DFT results

r²SCAN+rVV10 gives Y3CuGa2Al3 [P-62m] a density of states N(E) averaged over approximately EF ± 0.2 eV of 0.415 states/eV per atom.
DFT-r2SCAN predicts that Se incorporated on the Bi sublattice (12-fold site) in Bi₂Ba₅O₂ [No. 123] (substituted fraction x = 1/8) has a substitutional energy of -0.74 eV.
DFT-r2SCAN gives Sb incorporated on the P sublattice in Y₈As₄P₃S [No. 166] (substituted fraction x = 1/6) a lattice parameter along the a axis of 8.162 Å, a length of lattice vector c of 19.98 Å, an average distance from the dopant site to its 6 nearest neighbors of 2.974 Å and a change in cell volume per atom of 1.869 %.
DFT-HSE06 gives the (0 0 1) facet of Bi₂La₃Te [No. 71] (t_film = 13.8 Å) a density of states N(E) averaged over approximately EF ± 0.2 eV of 0.440 states/eV per atom.
PET-OMAD-S (machine-learned potential) predicts that Ta incorporated on the Hf sublattice (next to 6 C) in ZrHfCN [No. 156] (substituted fraction x = 1/8) has a substitutional energy of 0.05 eV.
DFT-PBEsol predicts that Hf2Au2In [P42/mnm] has an elastic tensor component C33 of 242.1 GPa, an elastic tensor component C44 of 73.95 GPa, a νH of 0.311, a longitudinal sound velocity vl (polycrystalline) of 3.977 km s⁻¹, a polycrystalline transverse sound velocity of 2.081 km s⁻¹ and a Debye temperature ΘD from the average sound velocity of 257.5 K.
DFT (LDA) gives a sheet of Ga6Se5S (remark: doubtful) a CBM depth below vacuum of 4.22 eV.
HISS gives a two-dimensional structure of VHf₂S₆ [No. 148] (2 ML) a magnetic moment of 0.11 μB/atom.
DFT-r2SCAN gives the (1 0 0) facet of PdV [No. 62] (t_film = 9.2 Å) a vacuum work function of 4.35 eV.
DFT-HSE06 predicts that the (101̄0) facet of Al₃TiZr₂ [No. 194] (t_film = 4.7 Å) (remark: doubtful: it includes the strain energy of another functional's geometry) has a surface energy per unit area of 1.73 J/m2.
DFT-r2SCAN predicts that ordered Rb₀.₅K₀.₅FeSe₂ [No. 5] has a lattice parameter along the a axis of 7.429 Å, a b of 12.02 Å and a length of lattice vector c of 5.691 Å.
DFT (LDA) gives the (1 1 0) facet of Cd₂OSe [No. 122] (t_film = 5.9 Å) a CBM depth below vacuum of 4.69 eV.
sX-LDA predicts that the (112̄0) facet of CdCN₂ [No. 166] (t_film = 8.8 Å) has an ionization energy of 5.66 eV.
DFT-PBEsol predicts that Y incorporated on the Pt sublattice in Cr3Si-type PtTi₃ (substituted fraction x = 1/8) has a density of states N(E) averaged over approximately EF ± 0.4 eV of 1.210 states/eV per atom.
DFT-r2SCAN gives MgLaNO [Pmc21] (remark: doubtful) a hole eff. mass (directional harmonic avg.) of 1.152 m_e.
MACE-MPA-0 (machine-learned potential) gives Sn₄In₄RuMn₃ [No. 75] an E_f of -0.02 eV per atom.
vdW-DF-cx predicts that Bi₂Sb₄S₂Te₇ [No. 156] has a calculated ε(lowest unoccupied) − ε(highest occupied) of 0.177 eV.
DFT-PBEsol gives Ag substituting for Se (site 2 of 2) in beta-SeO2 [Pmc21] (1 in 8) (remark: doubtful: it includes the strain energy of another functional's geometry) a substitutional energy of 2.56 eV.
MVS gives Rh₆Ta₇ [No. 166] a density of states N(E) averaged over approximately EF ± 0.4 eV of 0.803 states/eV per atom.
DFT-HSE06 predicts that a two-dimensional structure of MnCa₂I₆ [No. 162] (2 ML) has a CBM depth below vacuum of 2.81 eV.
PBEsol+U gives Cu₂PbCaAs₂F₂ [No. 74] (remark: doubtful: it includes the strain energy of another functional's geometry) a mixing energy relative to CaCuAsF and PbCuAsF in the P4/nmm structure of -1.766 meV atom⁻¹.
HISS predicts that Hg incorporated on the Ga sublattice (site 1 of 2) in monoclinic Ga₂S₃ (substituted fraction x = 1/16) has a calculated widest DOS gap near the Fermi level EF of 2.223 eV, a calculated ε(lowest unoccupied) − ε(highest occupied) of 1.078 eV, a net magnetic moment of the simulation cell (spin only) of 1 Bohr magnetons and a highest spin moment of any atom of 0.530 Bohr magnetons. When undoped Ga2S3 (α, monoclinic, Cc) is measured, the optical gap is 3.44 eV.
DFT-r2SCAN predicts that Ti incorporated on the W sublattice in β-WO₃ [No. 60] (substituted fraction x = 1/8) (remark: doubtful: the k-mesh, or the interpolation on it, may be too coarse) has a net magnetic moment of the simulation cell (spin only) of 2 Bohr magnetons and a highest spin moment of any atom of 0.318 Bohr magnetons.
DFT-r2SCAN predicts that the (11-20) surface of PtBi2Se [R-3m] (7.9 Å film) has a surface energy per unit area of 0.55 J/m2.